Relaxed structures from a DFT study of interstitial H near the interface of Si2N2O on Si(001)

They can include metastable forms and reference structures, such as a clean host or a free molecule. Learned potentials proposed many of the starting structures, and made any amorphous part.

A periodic cell (H9N50O25Si161, charge +1), relaxed in r2SCAN:
245
Lattice="11.5491 0 0 0 11.5491 0 -0.0578 0.2343 28.0609" pbc="T T T"
O 7.358 7.493 0.1
N 11.33 0.217 0.158
N 3.508 3.309 0.403
Si 6.602 11.425 0.609
Si 9.49 3.919 0.709
Si 1.374 0.315 0.89
Si 5.103 3.744 0.894
Si 5.892 7.643 0.852
Si 1.358 7.77 0.895
Si 9.711 0.075 0.963
Si 10.472 7.809 0.983
Si 2.072 4.04 1.138
Si 6.074 1.846 1.931
Si 1.885 9.805 2.043
Si 9.618 5.873 2.072
Si 5.963 9.653 2.099
Si 9.5 2.052 2.224
Si 5.587 5.729 2.188
Si 9.756 9.669 2.252
Si 1.551 2.114 2.38
Si 1.906 5.992 2.366
H 4.639 1.447 2.584
Si 7.645 5.818 3.444
Si 3.886 9.771 3.37
Si 7.643 1.977 3.637
Si 11.46 5.784 3.6
Si 7.784 9.61 3.568
Si 0.084 9.746 3.623
Si 3.485 1.963 3.708
Si 3.815 5.966 3.674
Si 11.287 2.046 3.766
Si 3.826 3.964 4.916
Si 7.664 3.951 4.903
Si 7.676 7.703 4.918
Si 11.522 7.768 4.926
Si 3.862 7.918 4.923
Si 3.794 11.557 4.939
Si 7.683 11.555 4.925
Si 11.487 0.07 5.019
Si 11.451 3.96 5.052
Si 1.881 0.064 6.333
Si 5.747 0.068 6.277
Si 1.892 3.899 6.293
Si 5.749 3.941 6.272
Si 1.914 7.789 6.276
Si 5.764 7.809 6.306
Si 9.594 7.751 6.306
Si 9.527 3.942 6.354
Si 9.561 11.594 6.352
Si 5.752 2.014 7.628
Si 1.928 5.838 7.627
Si 5.728 5.852 7.65
Si 1.91 1.999 7.671
Si 9.569 1.998 7.676
Si 9.575 5.847 7.703
Si 1.88 9.686 7.68
Si 5.75 9.724 7.677
Si 9.562 9.673 7.698
Si 3.837 2.026 9.008
Si 7.65 2.01 9.028
Si 11.515 2.004 9.01
Si -0.002 5.803 8.994
Si 3.814 5.818 9.024
Si 7.641 5.839 9.042
Si 3.819 9.715 9.033
Si 11.511 9.688 9.038
Si 7.646 9.724 9.068
Si -0.006 7.721 10.337
Si 3.817 7.754 10.343
Si 3.83 0.127 10.377
Si 7.652 0.121 10.419
Si 11.523 0.095 10.374
Si -0.013 3.902 10.409
Si 3.811 3.907 10.428
Si 7.654 3.906 10.424
Si 7.634 7.768 10.371
Si 9.604 7.729 11.648
Si 9.607 0.108 11.737
Si 1.906 0.166 11.731
Si 5.712 7.725 11.72
Si 1.91 7.759 11.704
Si 5.721 0.13 11.783
Si 1.888 3.9 11.824
Si 5.728 3.883 11.802
Si 9.605 3.896 11.773
Si 1.902 9.744 12.959
Si 5.691 9.678 12.994
Si 9.621 9.657 12.955
Si 5.743 5.816 13.126
Si 1.918 5.873 13.123
Si 9.569 5.861 13.069
Si 9.653 1.984 13.186
Si 1.885 1.998 13.269
Si 5.716 2.012 13.265
Si 7.664 9.542 14.211
Si 3.769 9.7 14.344
Si -0.003 9.827 14.283
Si 11.489 5.992 14.395
Si 7.731 1.94 14.535
Si 3.848 5.802 14.517
Si 7.674 5.776 14.48
Si 3.786 1.989 14.715
Si 11.514 2.041 14.697
Si 7.659 11.368 15.597
Si 7.598 7.75 15.739
Si 3.778 7.806 15.723
Si -0.019 7.998 15.669
Si 7.822 3.888 15.911
Si 0.001 4.19 15.852
Si 3.796 11.445 15.913
Si 11.438 11.495 15.943
Si 3.806 4.004 16.092
Si 9.56 8.221 16.908
Si 5.845 10.694 16.896
Si 1.856 7.869 17.083
Si 5.65 8.18 17.066
Si 5.897 3.674 17.23
Si 9.368 11.12 17.168
Si 9.74 4.416 17.326
Si 1.799 4.647 17.328
Si 1.827 11.108 17.257
O 9.294 1.013 17.996
N 1.692 6.306 18.029
N 1.907 9.448 17.978
N 9.106 9.59 18.051
N 6.088 2.199 18.264
H 10.086 3.346 18.286
O 5.319 7.273 18.435
O 1.49 3.511 18.492
Si 9.773 6.579 18.462
N 1.934 0.665 18.6
N 6.31 4.698 18.625
Si 6.16 0.501 18.722
N 8.262 7.151 19.088
Si 1.732 2.209 19.416
Si 5.505 5.982 19.424
Si 8.858 1.466 19.479
Si 6.647 3.269 19.507
Si 8.302 8.846 19.474
N 11.025 7.043 19.642
N 4.862 11.217 19.602
Si 3.321 0.348 19.705
Si 1.12 6.555 19.682
Si 1.659 9.456 19.683
N 7.507 0.482 19.867
H 7.919 6.671 19.915
O 6.819 9.387 19.925
N 3.377 2.057 19.959
N 8.248 3.023 19.966
N 4.11 5.14 19.999
O 0.08 9.657 20.026
N 2.111 7.912 20.339
O 10.131 1.174 20.439
N 2.523 10.633 20.601
Si 4.122 3.416 20.661
Si 10.85 8.4 20.715
Si 5.516 10.012 20.741
O 5.715 3.122 20.847
N 1.343 5.314 20.787
O 6.275 6.476 20.833
N 0.817 2.487 20.939
N 9.23 8.781 20.94
Si 3.003 5.474 21.246
N 4.73 8.593 21.432
Si 7.501 0.337 21.581
Si 10.853 2.071 21.585
Si 8.441 3.271 21.68
O 10.053 3.5 21.787
Si 1.347 3.901 21.783
Si 3.079 8.131 21.806
N 3.065 3.878 21.881
N 6.035 11.136 21.981
H 7.699 4.441 22.129
Si 5.912 7.457 22.104
O -0.015 8.192 22.18
Si 2.426 10.782 22.273
N 8.723 10.977 22.326
N 8.046 1.772 22.482
N 3.054 6.584 22.522
Si 8.687 9.293 22.474
N 7.167 8.487 22.744
O 3.616 11.737 22.712
O 1.08 11.424 22.843
N 2.596 9.264 22.986
Si 5.138 0.324 23.207
N 10.76 1.426 23.211
Si 9.148 0.716 23.391
N 5.183 2.033 23.397
H 6.056 2.541 23.394
N 0.813 4.254 23.441
N 5.384 6.391 23.466
H 6.765 8.861 23.605
Si 11.104 8.073 23.738
Si 0.821 1.088 23.885
O 7.952 6.076 23.866
N 10.538 6.496 23.935
N 9.739 9.122 23.907
N 2.212 2.122 23.969
Si 3.779 5.976 23.99
Si 3.884 2.608 24.302
Si 11.318 5.096 24.418
N 3.505 4.315 24.452
Si 6.53 5.967 24.606
Si 2.193 9.365 24.638
Si 1.899 3.676 24.671
Si 9.215 5.949 24.822
N 0.881 8.216 24.843
N 5.405 11.345 24.804
N 8.53 11.564 24.889
N 9.871 4.354 25.016
H 1.774 10.697 24.954
H 5.208 10.4 25.108
O 6.562 4.456 25.203
Si 9.212 10.03 25.267
N 3.211 6.784 25.413
O 0.577 0.728 25.454
O 3.454 9.303 25.736
O 6.434 7.092 25.79
N 0.67 5.531 25.875
Si 1.512 6.984 25.869
N 4.135 2.07 25.982
Si 5.42 0.959 26.057
O 8.079 9.19 26.099
N 6.865 1.944 26.155
O 8.924 6.685 26.246
Si 8.269 0.973 26.337
N 9.797 1.741 26.322
N 1.648 3.242 26.349
O 10.422 10.488 26.268
Si 9.76 3.434 26.441
Si 10.98 0.475 26.528
Si 6.874 3.621 26.58
Si 7.703 7.704 26.598
Si 3.55 7.949 26.643
Si 2.948 2.424 27.152
Si 0.796 4.422 27.252
N 8.363 3.882 27.362
N 1.988 7.674 27.39
O 5.462 11.62 27.441
O 5.772 4.26 27.547
H 10.011 8.198 27.635
N 10.787 3.98 27.698
O 4.711 8.035 27.733
O 2.418 1.012 27.817
N 8.179 11.78 27.958

A periodic cell (H9N50O25Si161, net moment 1 μB), relaxed in r2SCAN:
245
Lattice="11.5491 0 0 0 11.5491 0 -0.0578 0.2343 28.0609" pbc="T T T"
O 7.357 7.471 0.101
N 11.339 0.227 0.172
N 3.509 3.323 0.365
Si 9.498 3.909 0.72
Si 6.553 11.467 0.651
Si 1.393 0.329 0.902
Si 5.111 3.695 0.913
Si 5.893 7.624 0.863
Si 1.357 7.764 0.9
Si 9.711 0.094 0.983
Si 10.472 7.806 0.988
Si 2.083 4.013 1.147
Si 5.866 1.795 2.05
Si 1.893 9.799 2.038
Si 9.617 5.87 2.077
Si 5.965 9.639 2.093
Si 9.548 2.06 2.248
Si 5.585 5.705 2.187
Si 9.756 9.671 2.251
Si 1.695 2.087 2.43
Si 1.912 5.981 2.358
Si 7.641 5.817 3.447
Si 3.893 9.741 3.367
Si 3.94 1.912 3.55
Si 7.636 1.988 3.574
Si 11.467 5.776 3.596
Si 7.784 9.618 3.569
Si 0.089 9.745 3.617
Si 11.376 2.041 3.745
Si 3.815 5.952 3.677
H 5.221 2.153 4.531
Si 3.793 3.949 4.902
Si 7.65 3.937 4.889
Si 7.678 7.705 4.914
Si 11.529 7.764 4.918
Si 3.865 7.903 4.92
Si 3.807 11.545 4.894
Si 7.681 11.583 4.904
Si 11.498 0.072 5.012
Si 11.454 3.951 5.049
Si 1.907 0.066 6.298
Si 1.89 3.907 6.288
Si 9.519 3.936 6.335
Si 5.724 3.957 6.255
Si 1.919 7.787 6.273
Si 5.768 7.806 6.305
Si 9.599 7.75 6.299
Si 5.741 11.599 6.256
Si 9.561 11.597 6.33
Si 5.744 2.012 7.597
Si 1.931 5.838 7.625
Si 5.736 5.852 7.649
Si 1.914 1.996 7.652
Si 9.569 1.996 7.664
Si 9.579 5.84 7.69
Si 1.893 9.697 7.662
Si 5.764 9.724 7.672
Si 9.57 9.678 7.685
Si 3.84 2.025 8.994
Si 7.642 2.008 9.007
Si 11.52 2.001 8.994
Si 0 5.805 8.989
Si 3.82 5.822 9.02
Si 7.649 5.84 9.037
Si 3.827 9.715 9.023
Si 11.523 9.692 9.023
Si 7.657 9.72 9.062
Si -0.003 7.725 10.328
Si 3.821 7.757 10.338
Si 3.832 0.128 10.366
Si 7.654 0.123 10.407
Si 11.526 0.096 10.364
Si -0.01 3.899 10.399
Si 3.813 3.906 10.418
Si 7.656 3.902 10.412
Si 7.644 7.767 10.369
Si 9.611 7.731 11.646
Si 9.609 0.109 11.728
Si 1.909 0.166 11.723
Si 5.718 7.727 11.714
Si 1.913 7.761 11.698
Si 5.723 0.13 11.774
Si 1.89 3.9 11.816
Si 5.731 3.883 11.794
Si 9.607 3.893 11.764
Si 1.903 9.745 12.955
Si 5.694 9.679 12.989
Si 9.623 9.66 12.951
Si 5.746 5.816 13.119
Si 1.92 5.873 13.117
Si 9.573 5.859 13.062
Si 9.655 1.983 13.18
Si 1.888 1.998 13.263
Si 5.719 2.012 13.257
Si 7.666 9.545 14.208
Si 3.771 9.701 14.341
Si -0.001 9.829 14.281
Si 11.491 5.991 14.391
Si 7.733 1.94 14.53
Si 3.85 5.802 14.512
Si 7.677 5.777 14.474
Si 3.788 1.988 14.71
Si 11.516 2.041 14.693
Si 7.66 11.369 15.597
Si 3.778 7.806 15.721
Si 7.6 7.751 15.736
Si -0.02 7.998 15.667
Si 7.822 3.889 15.907
Si 0.002 4.19 15.851
Si 3.797 11.445 15.911
Si 11.439 11.495 15.943
Si 3.807 4.005 16.09
Si 9.56 8.221 16.909
Si 5.846 10.694 16.897
Si 1.855 7.868 17.082
Si 5.651 8.179 17.064
Si 5.898 3.673 17.228
Si 9.368 11.12 17.169
Si 9.74 4.418 17.325
Si 1.8 4.646 17.328
Si 1.827 11.109 17.258
O 9.293 1.012 18.001
N 1.69 6.306 18.03
N 1.906 9.448 17.98
N 9.105 9.59 18.054
N 6.089 2.196 18.264
H 10.082 3.349 18.287
O 5.32 7.27 18.434
O 1.492 3.509 18.493
Si 9.773 6.581 18.465
N 1.933 0.664 18.603
N 6.311 4.697 18.625
Si 6.16 0.498 18.725
N 8.263 7.153 19.093
Si 1.73 2.208 19.419
Si 5.505 5.98 19.425
Si 8.856 1.462 19.485
Si 6.647 3.267 19.506
Si 8.303 8.848 19.479
N 11.023 7.045 19.646
N 4.86 11.214 19.604
Si 3.319 0.345 19.709
Si 1.118 6.556 19.684
Si 1.657 9.455 19.684
N 7.505 0.479 19.872
H 7.919 6.673 19.92
O 6.818 9.386 19.929
N 3.376 2.054 19.961
N 8.247 3.02 19.969
N 4.11 5.139 19.998
O 0.078 9.656 20.028
N 2.109 7.912 20.34
O 10.129 1.17 20.444
N 2.52 10.631 20.603
Si 4.121 3.413 20.663
Si 10.848 8.402 20.722
Si 5.515 10.011 20.746
O 5.714 3.122 20.845
N 1.341 5.313 20.786
O 6.274 6.475 20.832
N 0.813 2.487 20.939
N 9.229 8.786 20.946
Si 3.001 5.473 21.245
N 4.731 8.59 21.433
Si 7.5 0.336 21.589
Si 10.851 2.068 21.592
Si 8.437 3.267 21.685
O 10.049 3.497 21.788
Si 1.344 3.9 21.787
Si 3.078 8.13 21.809
N 3.061 3.878 21.878
N 6.032 11.135 21.984
H 7.696 4.44 22.129
Si 5.912 7.452 22.109
O -0.019 8.196 22.186
Si 2.422 10.78 22.277
N 8.719 10.978 22.337
N 8.042 1.771 22.488
N 3.055 6.582 22.52
Si 8.687 9.294 22.485
N 7.168 8.481 22.748
O 3.614 11.736 22.707
O 1.075 11.423 22.843
N 2.596 9.262 22.988
Si 5.133 0.326 23.209
N 10.756 1.423 23.216
Si 9.141 0.716 23.409
N 5.171 2.037 23.382
H 6.051 2.535 23.419
N 0.808 4.256 23.437
N 5.384 6.385 23.465
H 6.779 8.828 23.627
Si 11.102 8.073 23.747
Si 0.816 1.085 23.892
O 7.949 6.065 23.861
N 10.536 6.496 23.936
N 9.737 9.125 23.918
N 2.204 2.123 23.963
Si 3.778 5.973 23.993
Si 3.877 2.605 24.303
N 3.498 4.314 24.446
Si 11.318 5.098 24.423
Si 6.53 5.965 24.61
Si 2.197 9.361 24.644
Si 1.892 3.677 24.674
Si 9.211 5.942 24.82
N 0.882 8.216 24.845
N 5.404 11.352 24.803
N 8.525 11.566 24.905
N 9.871 4.351 25.014
H 1.783 10.697 24.951
H 5.229 10.403 25.106
O 6.559 4.461 25.218
Si 9.21 10.035 25.284
N 3.212 6.786 25.41
O 0.571 0.716 25.455
O 3.458 9.299 25.739
O 6.437 7.106 25.777
N 0.677 5.526 25.871
Si 1.515 6.981 25.873
N 4.131 2.068 25.972
Si 5.42 0.962 26.064
N 6.863 1.948 26.147
O 8.08 9.189 26.11
O 8.919 6.682 26.24
N 9.798 1.74 26.327
N 1.637 3.236 26.342
O 10.419 10.491 26.285
Si 8.262 0.979 26.367
Si 9.761 3.435 26.445
Si 10.983 0.478 26.547
Si 6.874 3.619 26.597
Si 7.703 7.702 26.604
Si 3.552 7.945 26.65
Si 2.947 2.427 27.149
Si 0.801 4.416 27.262
N 8.368 3.879 27.367
N 1.989 7.671 27.389
O 5.46 11.622 27.438
O 5.777 4.251 27.565
H 10.009 8.189 27.638
N 10.787 3.99 27.693
O 4.717 8.022 27.732
O 2.416 1.008 27.797
N 8.156 0.273 27.996

A periodic cell (H9N50O25Si161, net moment 1 μB), relaxed in r2SCAN:
245
Lattice="11.5491 0 0 0 11.5491 0 -0.0578 0.2343 28.0609" pbc="T T T"
O 7.357 7.474 0.106
N 11.352 0.234 0.161
N 3.471 3.34 0.354
Si 6.684 11.423 0.624
Si 9.489 3.906 0.715
Si 1.399 0.344 0.906
Si 5.892 7.609 0.873
Si 1.36 7.776 0.911
Si 9.736 0.084 0.959
Si 5.058 3.646 0.956
Si 10.472 7.807 1
Si 2.053 4.038 1.14
H 4.736 0.562 1.829
Si 1.898 9.819 2.045
Si 9.614 5.864 2.081
Si 5.966 9.632 2.102
Si 5.64 1.746 2.175
Si 9.46 2.042 2.23
Si 5.576 5.679 2.202
Si 9.759 9.676 2.257
Si 1.627 2.12 2.427
Si 1.912 5.993 2.373
Si 3.902 9.809 3.376
Si 7.633 5.792 3.454
Si 7.553 1.915 3.579
Si 3.692 2.092 3.63
Si 11.46 5.788 3.605
Si 7.783 9.597 3.575
Si 0.091 9.759 3.625
Si 11.295 2.055 3.735
Si 3.813 5.978 3.703
Si 3.804 0.11 4.888
Si 7.617 3.899 4.884
Si 7.671 7.687 4.92
Si 11.52 7.777 4.927
Si 3.853 7.948 4.923
Si 7.679 11.549 4.931
Si 11.492 0.093 5.012
Si 3.758 4 4.982
Si 11.432 3.958 5.053
Si 1.905 0.097 6.302
Si 5.731 0.077 6.267
Si 1.851 3.947 6.333
Si 9.493 3.933 6.333
Si 5.716 3.961 6.278
Si 1.908 7.809 6.284
Si 5.755 7.819 6.306
Si 9.589 7.753 6.307
Si 9.564 11.598 6.344
Si 5.742 2.024 7.622
Si 1.898 2.018 7.667
Si 9.561 2.001 7.673
Si 9.558 5.842 7.694
Si 1.893 5.871 7.655
Si 5.721 5.865 7.656
Si 1.877 9.722 7.664
Si 5.742 9.739 7.672
Si 9.559 9.681 7.694
Si 3.828 2.037 9.004
Si 7.64 2.02 9.024
Si 11.507 2.013 9.009
Si 3.801 5.833 9.025
Si 11.519 5.824 9.01
Si 7.632 5.854 9.044
Si 3.81 9.728 9.028
Si 11.51 9.705 9.032
Si 7.64 9.737 9.062
Si 11.526 7.743 10.342
Si 3.809 7.769 10.342
Si 3.822 0.139 10.374
Si 7.646 0.133 10.417
Si 11.514 0.106 10.374
Si -0.022 3.912 10.41
Si 3.803 3.918 10.426
Si 7.648 3.917 10.422
Si 7.63 7.784 10.372
Si 9.599 0.119 11.738
Si 1.9 0.175 11.73
Si 5.705 7.739 11.718
Si 9.594 7.749 11.656
Si 1.901 7.77 11.702
Si 5.714 0.14 11.78
Si 1.881 3.91 11.823
Si 5.722 3.893 11.8
Si 9.597 3.906 11.775
Si 5.685 9.689 12.994
Si 9.613 9.673 12.963
Si 1.896 9.754 12.96
Si 5.739 5.827 13.123
Si 1.913 5.883 13.122
Si 9.564 5.873 13.068
Si 9.647 1.994 13.188
Si 1.881 2.007 13.268
Si 5.712 2.022 13.263
Si 7.656 9.554 14.215
Si 3.764 9.709 14.345
Si -0.006 9.836 14.287
Si 11.485 6.001 14.395
Si 7.725 1.948 14.536
Si 3.845 5.811 14.515
Si 7.669 5.787 14.479
Si 3.782 1.996 14.714
Si 11.51 2.048 14.698
Si 7.653 11.378 15.602
Si 3.777 7.814 15.725
Si 7.595 7.759 15.741
Si -0.021 8.006 15.671
Si 7.819 3.897 15.91
Si 0 4.198 15.852
Si 3.793 11.453 15.914
Si 11.437 11.502 15.948
Si 3.807 4.012 16.091
Si 9.558 8.227 16.91
Si 5.84 10.702 16.901
Si 1.856 7.874 17.083
Si 5.649 8.187 17.07
Si 5.897 3.68 17.232
Si 9.366 11.125 17.169
Si 9.739 4.423 17.325
Si 1.801 4.651 17.326
Si 1.827 11.113 17.261
O 9.291 1.02 17.996
N 1.694 6.31 18.029
N 1.909 9.453 17.982
N 9.106 9.595 18.056
N 6.09 2.204 18.267
H 10.084 3.354 18.286
O 5.321 7.278 18.441
O 1.496 3.513 18.491
Si 9.774 6.584 18.463
N 1.936 0.666 18.607
N 6.314 4.704 18.628
Si 6.16 0.505 18.728
N 8.263 7.153 19.092
Si 1.737 2.213 19.417
Si 5.508 5.986 19.429
Si 8.859 1.47 19.48
Si 6.65 3.274 19.508
Si 8.306 8.848 19.48
N 11.028 7.046 19.641
N 4.867 11.22 19.613
Si 3.324 0.349 19.712
Si 1.124 6.559 19.682
Si 1.663 9.458 19.687
N 7.508 0.486 19.869
H 7.924 6.674 19.921
O 6.825 9.39 19.935
N 3.383 2.059 19.96
N 8.251 3.026 19.967
N 4.114 5.143 19.999
O 0.084 9.658 20.03
N 2.117 7.914 20.34
O 10.137 1.178 20.433
N 2.528 10.632 20.606
Si 4.126 3.418 20.663
Si 10.855 8.4 20.719
O 5.719 3.128 20.849
N 1.345 5.317 20.785
O 6.277 6.476 20.839
Si 5.521 10.014 20.752
N 0.822 2.492 20.936
N 9.235 8.778 20.943
Si 3.005 5.476 21.246
N 4.737 8.592 21.438
Si 7.509 0.336 21.584
Si 10.86 2.072 21.583
Si 8.446 3.269 21.683
O 10.058 3.501 21.784
Si 1.349 3.905 21.785
Si 3.085 8.13 21.81
N 3.066 3.881 21.878
N 6.045 11.135 21.992
H 7.704 4.439 22.133
Si 5.917 7.454 22.116
O -0.008 8.19 22.181
Si 2.435 10.777 22.28
N 8.736 10.976 22.315
N 8.056 1.769 22.482
N 3.06 6.583 22.523
Si 8.695 9.293 22.479
O 3.629 11.728 22.717
N 7.18 8.475 22.755
O 1.088 11.421 22.843
N 2.603 9.259 22.99
Si 5.147 0.323 23.221
N 10.772 1.424 23.204
Si 9.162 0.711 23.387
N 5.186 2.034 23.39
H 6.066 2.532 23.419
N 0.815 4.259 23.437
N 5.384 6.394 23.477
H 6.804 8.807 23.645
Si 11.109 8.07 23.74
Si 0.832 1.087 23.884
O 7.94 6.04 23.876
N 10.532 6.497 23.929
N 9.747 9.123 23.908
N 2.221 2.123 23.957
Si 3.778 5.975 23.998
Si 3.893 2.607 24.31
N 3.506 4.314 24.446
Si 11.321 5.102 24.42
Si 6.522 5.973 24.63
Si 2.203 9.359 24.646
Si 1.901 3.672 24.663
Si 9.213 5.941 24.823
N 0.885 8.216 24.843
N 5.414 11.35 24.818
N 8.548 11.557 24.876
N 9.878 4.353 25.01
H 1.79 10.694 24.954
H 5.225 10.403 25.122
O 6.514 4.484 25.27
Si 9.234 10.033 25.275
O 0.597 0.723 25.449
N 3.208 6.782 25.418
O 3.464 9.294 25.742
O 6.444 7.135 25.777
N 0.66 5.542 25.877
Si 1.51 6.986 25.88
N 4.144 2.071 25.982
Si 5.443 0.969 26.073
N 6.893 1.946 26.122
O 8.108 9.194 26.115
O 8.924 6.684 26.242
Si 8.296 0.976 26.318
N 9.822 1.745 26.293
N 1.632 3.244 26.33
O 10.453 10.493 26.259
Si 9.771 3.435 26.438
Si 11.005 0.484 26.534
Si 6.879 3.605 26.611
Si 7.715 7.712 26.61
Si 3.55 7.942 26.658
Si 2.94 2.435 27.142
Si 0.792 4.426 27.253
N 8.377 3.884 27.353
N 1.985 7.678 27.396
O 5.522 11.655 27.464
O 5.798 4.146 27.642
N 10.788 3.975 27.699
O 4.715 8.01 27.742
H 10.008 8.194 27.651
O 2.415 1.016 27.794
N 8.233 11.766 27.918

A periodic cell (H9N50O25Si161, charge -1), relaxed in r2SCAN:
245
Lattice="11.5491 0 0 0 11.5491 0 -0.0578 0.2343 28.0609" pbc="T T T"
O 7.35 7.458 0.113
N 11.355 0.235 0.162
N 3.478 3.324 0.354
Si 6.694 11.472 0.649
Si 9.492 3.895 0.726
Si 1.403 0.343 0.912
Si 5.883 7.584 0.894
Si 1.358 7.771 0.922
Si 9.733 0.083 0.955
Si 5.079 3.585 0.981
Si 10.469 7.804 1.011
Si 2.068 4.022 1.147
H 4.617 0.51 1.805
Si 1.903 9.816 2.05
Si 5.678 1.625 2.074
Si 9.61 5.86 2.089
Si 5.948 9.628 2.073
Si 9.449 2.036 2.238
Si 5.575 5.639 2.21
Si 9.752 9.68 2.261
Si 1.644 2.11 2.444
Si 1.919 5.983 2.377
Si 3.914 9.811 3.369
Si 7.629 5.794 3.466
Si 7.515 1.954 3.555
Si 3.744 2.129 3.584
Si 11.463 5.786 3.607
Si 7.761 9.609 3.56
Si 0.088 9.759 3.624
Si 11.295 2.054 3.724
Si 3.818 5.976 3.717
Si 3.806 0.146 4.856
Si 7.616 3.905 4.898
Si 7.667 7.703 4.915
Si 11.52 7.779 4.928
Si 3.846 7.958 4.922
Si 7.672 11.579 4.905
Si 11.491 0.098 5.01
Si 3.746 3.996 4.992
Si 11.43 3.954 5.054
Si 5.726 0.092 6.249
Si 1.916 0.106 6.283
Si 9.553 0.057 6.329
Si 9.492 3.945 6.338
Si 1.846 3.959 6.341
Si 5.708 3.974 6.281
Si 1.907 7.811 6.287
Si 5.749 7.826 6.303
Si 9.584 7.76 6.304
Si 5.74 2.032 7.615
Si 1.895 2.021 7.661
Si 9.559 2.006 7.667
Si 1.88 5.879 7.663
Si 5.717 5.875 7.657
Si 9.559 5.851 7.696
Si 1.877 9.735 7.654
Si 9.556 9.692 7.687
Si 5.739 9.753 7.66
Si 3.826 2.044 8.998
Si 7.637 2.027 9.019
Si 11.506 2.018 9.005
Si 3.796 5.843 9.025
Si 11.513 5.837 9.02
Si 7.63 5.861 9.043
Si 3.809 9.737 9.02
Si 11.509 9.716 9.025
Si 7.636 9.745 9.054
Si 3.805 7.78 10.339
Si 11.522 7.758 10.346
Si 3.82 0.147 10.37
Si 7.644 0.14 10.413
Si 11.511 0.114 10.373
Si 3.8 3.925 10.422
Si 7.647 3.923 10.42
Si 11.524 3.918 10.409
Si 7.628 7.793 10.369
Si 9.597 0.126 11.737
Si 1.898 0.182 11.727
Si 5.703 7.746 11.715
Si 1.899 7.781 11.702
Si 9.589 7.761 11.657
Si 5.712 0.146 11.777
Si 1.879 3.916 11.821
Si 5.719 3.899 11.797
Si 9.595 3.912 11.774
Si 5.684 9.695 12.994
Si 9.609 9.682 12.966
Si 1.895 9.762 12.962
Si 5.737 5.833 13.12
Si 1.911 5.89 13.12
Si 9.562 5.881 13.066
Si 9.645 2 13.188
Si 1.879 2.013 13.267
Si 5.71 2.027 13.26
Si 7.653 9.562 14.217
Si 3.763 9.715 14.346
Si -0.008 9.843 14.288
Si 11.484 6.006 14.394
Si 7.723 1.954 14.536
Si 3.843 5.817 14.514
Si 7.667 5.793 14.477
Si 3.781 2.001 14.714
Si 11.509 2.053 14.698
Si 7.65 11.384 15.605
Si 3.776 7.818 15.726
Si 7.594 7.765 15.742
Si -0.022 8.011 15.671
Si 7.817 3.904 15.909
Si 0 4.203 15.852
Si 3.792 11.458 15.917
Si 11.436 11.507 15.95
Si 3.807 4.017 16.091
Si 9.558 8.231 16.912
Si 5.839 10.707 16.905
Si 1.855 7.877 17.085
Si 5.648 8.191 17.072
Si 5.897 3.684 17.233
Si 9.364 11.129 17.17
Si 9.739 4.427 17.324
Si 1.801 4.654 17.327
Si 1.826 11.117 17.265
O 9.29 1.024 17.997
N 1.694 6.312 18.031
N 1.907 9.455 17.985
N 9.105 9.598 18.059
N 6.09 2.207 18.268
H 10.081 3.36 18.288
O 5.321 7.28 18.442
O 1.498 3.514 18.491
Si 9.775 6.587 18.463
N 1.935 0.669 18.612
N 6.316 4.707 18.63
Si 6.159 0.508 18.732
N 8.264 7.156 19.093
Si 1.738 2.216 19.421
Si 5.508 5.988 19.432
Si 8.859 1.472 19.483
Si 6.652 3.277 19.509
Si 8.307 8.851 19.483
N 11.028 7.046 19.643
N 4.866 11.221 19.617
Si 3.323 0.349 19.718
Si 1.124 6.559 19.686
Si 1.662 9.458 19.69
N 7.509 0.488 19.87
H 7.924 6.677 19.922
O 6.826 9.391 19.937
N 3.385 2.06 19.962
N 8.252 3.029 19.97
N 4.114 5.144 20
O 0.082 9.656 20.032
N 2.117 7.914 20.342
O 10.141 1.181 20.431
N 2.525 10.631 20.607
Si 4.128 3.418 20.668
Si 10.854 8.399 20.724
O 5.721 3.131 20.849
N 1.345 5.317 20.787
O 6.278 6.478 20.841
Si 5.523 10.015 20.757
N 0.823 2.495 20.937
N 9.235 8.777 20.946
Si 3.006 5.477 21.249
N 4.74 8.592 21.438
Si 7.512 0.335 21.587
Si 10.862 2.071 21.586
Si 8.447 3.268 21.688
O 10.059 3.5 21.783
Si 1.35 3.905 21.792
Si 3.087 8.13 21.815
N 3.065 3.883 21.878
N 6.048 11.136 21.991
H 7.705 4.438 22.136
Si 5.918 7.452 22.123
O -0.008 8.188 22.184
Si 2.438 10.777 22.284
N 8.742 10.975 22.312
N 8.06 1.767 22.483
N 3.063 6.583 22.524
Si 8.697 9.293 22.485
O 3.633 11.735 22.697
N 7.182 8.473 22.758
O 1.091 11.421 22.845
N 2.609 9.26 22.995
Si 5.148 0.329 23.219
N 10.775 1.421 23.202
Si 9.165 0.707 23.394
N 5.182 2.041 23.381
N 0.815 4.259 23.439
H 6.067 2.526 23.452
N 5.386 6.391 23.48
Si 11.109 8.068 23.746
H 6.826 8.775 23.666
Si 0.835 1.087 23.889
O 7.94 6.039 23.877
N 10.531 6.495 23.932
N 9.748 9.122 23.909
N 2.223 2.124 23.953
Si 3.78 5.973 24.005
Si 3.895 2.602 24.321
N 3.507 4.311 24.446
Si 11.321 5.1 24.427
Si 6.524 5.972 24.639
Si 1.901 3.672 24.671
Si 2.208 9.355 24.654
Si 9.211 5.938 24.828
N 0.888 8.213 24.843
N 5.415 11.354 24.808
N 8.55 11.554 24.875
N 9.877 4.351 25.012
H 1.796 10.693 24.954
H 5.272 10.4 25.109
O 6.517 4.485 25.278
Si 9.238 10.033 25.283
O 0.603 0.721 25.449
N 3.206 6.78 25.419
O 6.447 7.145 25.771
O 3.466 9.287 25.75
N 0.665 5.535 25.877
Si 1.509 6.982 25.886
N 4.149 2.059 25.983
Si 5.453 0.957 26.084
N 6.898 1.946 26.119
O 8.116 9.188 26.119
O 8.919 6.678 26.245
O 10.47 10.491 26.247
Si 8.302 0.973 26.327
N 9.831 1.746 26.276
N 1.636 3.24 26.331
Si 9.771 3.432 26.443
Si 11.01 0.485 26.538
Si 6.875 3.601 26.626
Si 7.713 7.71 26.623
Si 3.55 7.934 26.669
Si 2.944 2.426 27.15
Si 0.799 4.419 27.263
N 8.379 3.879 27.358
N 1.981 7.675 27.399
O 5.555 11.62 27.444
O 5.789 4.147 27.648
N 10.79 3.975 27.7
O 4.713 7.978 27.748
H 10.011 8.189 27.659
O 2.405 1.007 27.782
N 8.258 11.755 27.902
